{"compound": "MgAuIn", "space_group": "F-43m", "method": "LDA", "density of states within about 0.2 eV of the Fermi level [states/eV per atom]": 0.380, "mean Fermi velocity [10⁵ m/s]": 10.95, "shear modulus (Hill average) [GPa]": 23.10, "Young's modulus (Hill average) [GPa]": 63.25, "elastic constant C11 [GPa]": 109.2, "elastic constant C12 [GPa]": 66.05}
{"compound": "intermetallic YPd2Sn", "space_group": "Fm-3m", "method": "HSEsol", "density of states within about 0.2 eV of the Fermi level [states/eV per atom]": 0.397, "mean Fermi velocity [10⁵ m/s]": 6.372}
{"compound": "TiRu2MoN4 (titanium ruthenium molybdenum nitride)", "space_group": "P3m1", "method": "PBEsol", "density of states within about 0.2 eV of the Fermi level [states/eV per atom]": 0.730}
{"compound": "IrSnSe4 (iridium tin selenide)", "space_group": "C2/m", "system": "biaxially strained by -0.8% in the (100) plane", "method": "vdW-DF3-opt2", "density of states within about 0.2 eV of the Fermi level [states/eV per atom]": 0.668}
{"compound": "intermetallic HfPt2Au", "space_group": "P4/mmm", "method": "PBEsol", "density of states within about 0.2 eV of the Fermi level [states/eV per atom]": 1.009, "mean Fermi velocity [10⁵ m/s]": 2.223, "Drude plasma energy (mean over directions) [eV]": 3.319, "Drude plasma energy (in the basal plane) [eV]": 2.812, "Drude plasma energy (along c) [eV]": 4.152, "resistivity times mean free path, ρλ (mean over directions) [10⁻¹⁶ Ω m²]": 12.81}
{"compound": "Ta2Se3 (tantalum selenide)", "space_group": "P21/m", "method": "r²SCAN-L", "density of states within about 0.2 eV of the Fermi level [states/eV per atom]": 0.421}
{"compound": "intermetallic Nb3Ni2", "space_group": "I4/mmm", "system": "at the lattice parameters of Nb3Pd2", "method": "r²SCAN-L", "density of states within about 0.2 eV of the Fermi level [states/eV per atom]": 1.059}
{"compound": "NiNbP2 (nickel niobium phosphide)", "space_group": "P63/mmc", "method": "PBEsol", "density of states within about 0.2 eV of the Fermi level [states/eV per atom]": 0.406, "shear modulus (Hill average) [GPa]": 110.3, "Young's modulus (Hill average) [GPa]": 279.1, "elastic constant C11 [GPa]": 302.9, "elastic constant C12 [GPa]": 144.0, "elastic constant C13 [GPa]": 126.7}
{"compound": "intermetallic PtCuAl2", "space_group": "Fm-3m", "method": "LDA", "density of states within about 0.2 eV of the Fermi level [states/eV per atom]": 0.211, "mean Fermi velocity [10⁵ m/s]": 11.56}
{"compound": "L12 Pt3Ag", "space_group": "Pm-3m", "method": "optB86b-vdW", "density of states within about 0.2 eV of the Fermi level [states/eV per atom]": 0.916}
{"compound": "ordered MoAs0.5P0.5", "space_group": "Imm2", "method": "PBEsol", "density of states within about 0.2 eV of the Fermi level [states/eV per atom]": 0.662, "mean Fermi velocity [10⁵ m/s]": 3.565, "shear modulus (Hill average) [GPa]": 102.0, "Young's modulus (Hill average) [GPa]": 265.0, "Drude plasma energy (mean over directions) [eV]": 4.196, "resistivity times mean free path, ρλ (mean over directions) [10⁻¹⁶ Ω m²]": 11.76}
{"compound": "V2IrC (vanadium iridium carbide)", "space_group": "R3m", "method": "LDA", "density of states within about 0.2 eV of the Fermi level [states/eV per atom]": 0.625, "mean Fermi velocity [10⁵ m/s]": 2.995}
{"compound": "Sn2Ge3C", "space_group": "P3m1", "system": "biaxially strained by -1.2% in the (10-10) plane", "method": "r2SCAN", "density of states within about 0.2 eV of the Fermi level [states/eV per atom]": 0.091, "energy relative to the unstrained cell [meV/atom]": 3.177, "mean in-plane stress, positive in tension [GPa]": -1.961}
{"compound": "rock-salt HfC", "system": "biaxially strained by +3% in the (111) plane", "method": "GW (G0W0 from PBE)", "density of states within about 0.2 eV of the Fermi level [states/eV per atom]": 0.135}
{"compound": "CoCuAl2", "space_group": "Pmc21", "method": "r²SCAN+rVV10", "density of states within about 0.2 eV of the Fermi level [states/eV per atom]": 0.392}
{"compound": "intermetallic LaMg2Cu2", "space_group": "I4/mmm", "method": "HSE06", "density of states within about 0.2 eV of the Fermi level [states/eV per atom]": 0.637}
{"compound": "intermetallic PtMn", "space_group": "Pm-3m", "system": "at the lattice parameters of NiMn", "experiment": "unstrained PtMn (tetragonal, P4/mmm): ordered moment = 4.3 μB (for Mn, 290 K)", "method": "r²SCAN+SOC", "density of states within about 0.2 eV of the Fermi level [states/eV per atom]": 0.427, "largest spin moment on one atom [μB]": 3.877, "largest orbital moment on one atom, in size [μB]": 0.067}
{"compound": "intermetallic BaYPt2", "space_group": "Amm2", "method": "PBEsol", "density of states within about 0.2 eV of the Fermi level [states/eV per atom]": 0.497, "mean Fermi velocity [10⁵ m/s]": 4.906, "shear modulus (Hill average) [GPa]": 21.82, "Young's modulus (Hill average) [GPa]": 56.60, "Drude plasma energy (mean over directions) [eV]": 3.906, "resistivity times mean free path, ρλ (mean over directions) [10⁻¹⁶ Ω m²]": 18.67}
{"compound": "Eu2O2Se", "space_group": "P-3m1", "method": "r2SCAN", "density of states within about 0.2 eV of the Fermi level [states/eV per atom]": 0.858, "spin polarisation near the Fermi level [%]": 94.20, "largest spin moment on one atom [μB]": 6.150}
{"compound": "intermetallic Ni2AuZn", "space_group": "Cmmm", "method": "vdW-DF3-opt2", "remark": "doubtful: the average over energy may be far from the value at the Fermi level itself, and can even change the other way", "density of states within about 0.2 eV of the Fermi level [states/eV per atom]": 0.652}
{"compound": "intermetallic NbRu7", "space_group": "P-6m2", "method": "HSE06", "density of states within about 0.2 eV of the Fermi level [states/eV per atom]": 0.652}
{"compound": "AgCuBi", "space_group": "I4mm", "method": "HSE06", "density of states within about 0.2 eV of the Fermi level [states/eV per atom]": 0.258, "mean Fermi velocity [10⁵ m/s]": 12.20}
{"compound": "W2TiSi2C5", "space_group": "R3m", "system": "+1% uniaxial deformation along [0001]", "method": "HSE06", "density of states within about 0.2 eV of the Fermi level [states/eV per atom]": 0.260, "energy relative to the unstrained cell [meV/atom]": 1.280, "uniaxial stress, positive in tension [GPa]": 3.703}
{"compound": "NbRh2Al3", "space_group": "P4/mmm", "system": "-1% biaxial strain in the (001) plane", "method": "OFR2", "density of states within about 0.2 eV of the Fermi level [states/eV per atom]": 0.372, "energy relative to the unstrained cell [meV/atom]": 2.804, "mean in-plane stress, positive in tension [GPa]": -3.038}